Calculated properties

| Formula | Symmetry | System | measured | Method | Remark | Result |
|---|---|---|---|---|---|---|
| InHf₂N | R3m | - | - | PBEsol | - | bulk modulus B 155 GPa |
| Zr₂Y₄C₅N | Cm | - | - | BEEF-vdW | - | mean density of states in a window of roughly ±0.4 eV centred on E_F 0.541 states/eV per atom; alloy formation enthalpy from the P-3m1 parent compounds Y₂ZrN₃ and Y₂ZrC₃ 2.539 meV/atom |
| ordered Zn₀.₇₅Mg₀.₂₅ | P6₃/mmc | with the lattice vectors of Zn₃Al | - | LDA | - | mean density of states in a window of roughly ±0.2 eV centred on E_F 0.305 states/eV per atom |
| Al₂CuMn | P4/mmm | - | - | PBEsol | without LO-TO splitting | highest-frequency Γ mode without LO–TO splitting 375 1/cm |
| VZrHf₂N₄ | P4mm | with the lattice vectors of Hf₂ZrTiN₄ | - | PBEsol | - | net spin moment 0.1 μB per atom |
| TlRb₂SbO₄ | Imm2 | - | - | HSE06+BSE | - | exciton binding energy (lowest direct state) 1.066 eV; excitation energy of the lowest-lying bright excitonic state 2.921 eV; refractive index at λ = 589 nm from the Bethe–Salpeter equation 2.148 |
| Al₂Mn₂Ge | P-3m1 | - | - | r²SCAN+SOC | - | mean density of states in a window of roughly ±0.2 eV centred on E_F 0.559 states/eV per atom; maximum local spin moment 2.763 μ_B; magnitude of the largest atomic orbital magnetic moment 0.026 μ_B |
| MgCN2 | R-3m | -3% uniaxial strain along [11-20], other dimensions held | - | PET-MAD-S 1.6 (machine-learned potential) | - | strain-induced change in total energy 4.550 meV/atom; uniaxial normal stress (compression negative) -4.662 GPa |
| Pd₂BaP₂ | P4/mmm | - | - | LAK | - | mean density of states in a window of roughly ±0.2 eV centred on E_F 0.198 states/eV per atom |
| AlInCu₂Se₃S | P1 | - | - | PET-MAD-S 1.6 (machine-learned potential) | - | bulk modulus B 64 GPa |
| rock salt HfC | - | biaxially strained by +3% in the (111) plane | unstrained HfC (Fm-3m): a = 4.64 Å; unstrained HfC (NaCl type, Fm-3m): density 12.6 g/cm³ | r2SCAN | - | a 4.712 Å; mass per unit volume 12.11 g cm⁻³; mean nearest-neighbour (NN) spacing 2.356 Å; minimum distance from C to its nearest neighbors 2.356 Å; longest C bond length in the first coordination shell 2.356 Å; strain perpendicular to the (111) plane -1.419 % |
| AlMg | Pm-3m | - | - | AM05 | - | cell volume per atom 19 Å³ per atom |
| TiO₃ | R-3c | with the lattice vectors of IrO₃ | - | MS-PBEl | - | mean density of states in a window of roughly ±0.4 eV centred on E_F 0.344 states/eV per atom; spin polarization ratio near the Fermi energy -99.83 %; maximum local spin moment 0.620 μ_B |
| MgZnSn2As4 | I-4 | on the lattice of MgCdSn2As4 | - | r2SCAN | - | calculated electronic band gap 0.3 eV |
| Ga₂Mo₃TiC₂ | P3m1 | - | - | r2SCAN | - | cell volume per atom 13 Å³ per atom |
| CaLu2SbN | P4/mmm | on the lattice of CaLa2SbN | - | LDA | - | mean density of states in a window of roughly ±0.2 eV centred on E_F 0.932 states/eV per atom |